Simulation summary

When a thin film exposing the (100) face of ZrCoPt₂ (~8 Å slab cut parallel to the {110} planes of the tetragonal parent structure) is calculated with HSE, the E_vac − E_F is 4.41 eV.
When Zr₄SnC₂Sb(112̄0) surface [#187] (6.7 Å thin film) is calculated with DFT-LDA, the E_vac − E_F is 3.76 eV.
We ran GGA-PBEsol on a thin film exposing the (112̄0) face of BaAuGa₂ (film thickness ~9 Å, plane indexed on the ordered lattice, In replacing the outermost Ga atoms) and found that its E_vac − E_F is 3.56 eV.
When V₄Cr(101̄1) surface [#166] (6.9 Å thin film) is calculated with GGA-PBEsol, the E_vac − E_F is 3.74 eV.
When MgNiSi(1 0 0) surface [#129] (9.6 Å thin film) is calculated with DFT-LDA, the E_vac − E_F is 4.50 eV.
When Ti₄FeNi(1 0 1) surface [#123] (11.3 Å thin film) is calculated with OFR2, the E_vac − E_F is 3.27 eV.
When BaAuIn₃(1 0 0) surface [#107] (7.1 Å thin film) is calculated with r²SCAN+D3(BJ), the E_vac − E_F is 3.60 eV.
When PuOsB₄(0 1 0) surface [#65] (14.1 Å thin film) is calculated with HSE (remark: not the ground state), the E_vac − E_F is 3.14 eV.
When SrRhGa(1 0 1) surface [#129] (3.7 Å thin film) is calculated with MVS, the E_vac − E_F is 3.12 eV.
We ran GGA-PBEsol on YNbN₂(0 1 0) surface [#62] (4.9 Å thin film) and found that its E_vac − E_F is 3.31 eV.
We ran r²SCAN+rVV10 on CoCu₂Al(0 1 0) surface [#12] (4.0 Å thin film) and found that its E_vac − E_F is 4.33 eV.
We ran HSE on ScZrN₂(1 1 0) surface [#123] (4.5 Å thin film) (remark: doubtful) and found that its E_vac − E_F is 1.98 eV.
When LaYRhCu(1 1 0) surface [#216] (4.9 Å thin film) is calculated with r²SCAN, the E_vac − E_F is 2.61 eV.
When a 2D slab of TaW₄S₈Se₂ [#8] (2 ML) is calculated with HISS, the E_vac − E_F is 6.01 eV.
We ran r²SCAN+SOC on La₂Pd₆Al(101̄0) surface [#164] (19.8 Å thin film) and found that its E_vac − E_F is 3.24 eV.
We ran r²SCAN on the (100) surface of Y2ZrCo2 [Immm] (7.5 Å film) and found that its E_vac − E_F is 3.18 eV.
We ran r²SCAN on a 2D slab of TaPtSe₅ [#63] (2 ML) (remark: doubtful) and found that its E_vac − E_F is 5.58 eV.
When the (110) surface of Ti2TaSn [P4/mmm] (7.2 Å film) is calculated with GGA-PBEsol, the E_vac − E_F is 4.50 eV.
When HfTi₂MoN₄(112̄0) surface [#164] (7.3 Å thin film) is calculated with HSE, the E_vac − E_F is 3.38 eV.
When a (100) film of HfCuSi2 (about 7 Å thick, with Ni for the outermost Cu) is calculated with r²SCAN, the E_vac − E_F is 4.36 eV.
When LaNi₄Ge₂(1 0 1) surface [#140] (7.8 Å thin film) is calculated with r²SCAN, the E_vac − E_F is 3.59 eV.
Experiment gives Zr5Al3 (phase not stated) a work function of 3 eV (1550 K, approximate). We ran r²SCAN+SOC on Zr₅Al₃(1 0 1) surface [#140] (12.0 Å thin film) and found that its E_vac − E_F is 3.74 eV.
We ran HSE on the (10-10) surface of Sc2Ir3Ga [P-3m1] (11.5 Å film) and found that its E_vac − E_F is 3.89 eV.
We ran r²SCAN on Nb₆Ni₇ μ phase(101̄1) surface (12.4 Å thin film) and found that its E_vac − E_F is 4.15 eV.
We ran r²SCAN+SOC on the (10-10) surface of Ca2VIr3 [P63/mmc] (9.5 Å film) and found that its E_vac − E_F is 3.09 eV.
When YScPd₂Ga₂(112̄0) surface [#164] (4.4 Å thin film) is calculated with r²SCAN, the E_vac − E_F is 4.18 eV.
We ran r²SCAN on TlSe-type In₀.₅Ga₀.₅Se(1 0 0) surface (12.1 Å thin film) and found that its E_vac − E_F is 5.19 eV.
We ran HSE on PtNi₂Cu₅(1 0 0) surface [#139] (9.0 Å thin film) and found that its E_vac − E_F is 4.85 eV.
We ran WC on the (101) surface of La4PdNi [P4/mcc] (7.1 Å film) and found that its E_vac − E_F is 2.23 eV.
We ran SCAN+rVV10 on a thin film exposing the (110) face of RhPdZnGa (thickness ≈ 8 Å, Al substituted for the outermost Ga) and found that its E_vac − E_F is 5.02 eV.
When a (010) film of Sc7Rh2Se2 (about 14 Å thick (on the ordered crystal's own axes), with Ir for the outermost Rh) is calculated with HSE (remark: doubtful: this k-mesh is coarse for a metal), the E_vac − E_F is 3.71 eV.
When Nb₃Ni₂(1 1 0) surface [#139] (4.5 Å thin film) is calculated with OFR2, the E_vac − E_F is 4.40 eV.